DFT results

an O vacancy in amorphous InGaZnO4 of low density (5.24 g/cm³) (168-atom sample no. 7) was studied in HSE06 (relaxed in HSE06) (remark: a learned potential made the glass; not checked against measurements; the RPA puts such levels lower in energy), where its transition level below conduction band (+2/0, between each charge's most stable site) equals 0.21 eV.